Task: estimate the r²SCAN result for CaLaZn4 in F-43m.
Answer: computed energy gap 0.00 eV

Q: What does HSE06 give for hcp barium metal (initially HCP)?
A: The computed energy gap is 0.00 eV.
Experimentally, Ba (bcc, Im-3m) has a band gap of 0 eV (a metal, no gap).

Task: estimate the r²SCAN result for CrV5 in P4/mmm, #123 (at the lattice parameters of Ta5Cr) (remark: doubtful).
Answer: computed energy gap 0.00 eV

Q: What does rev-vdW-DF2 give for K2CsBr3 in Immm, #71 (P = 6 GPa)?
A: The computed energy gap is 4.53 eV.

Task: estimate the r²SCAN+SOC result for SnPb3S4 in P4/mmm, #123.
Answer: computed energy gap 0.00 eV

Q: What does HSE06 give for AlAuTa in I4mm, #107?
A: The computed energy gap is 0.00 eV.

Task: estimate the HSE06 result for bismuth orthoniobate in C2/c, #15 (+1% (001) biaxial strain).
Answer: computed energy gap 3.84 eV
Experimentally, unstrained BiNbO4 (phase not stated) has a band gap of 2.6 eV.

Task: estimate the PBEsol result for InFe2Mn in Fm-3m, #225 (remark: not the ground state).
Answer: computed energy gap 0.00 eV

Task: estimate the LDA result for CaPb2SnTe4 in P2/m.
Answer: computed energy gap 0.56 eV

Q: What does LDA give for VSb4 in C2/c?
A: The computed energy gap is 0.00 eV.

Task: estimate the HSE06+D3(BJ) result for SbScS2Te in Cm, #8.
Answer: computed energy gap 1.28 eV

Q: What does HSE06 give for TiHfCN in I41md, #109 (at the lattice parameters of HfZrCN)?
A: The computed energy gap is 0.00 eV.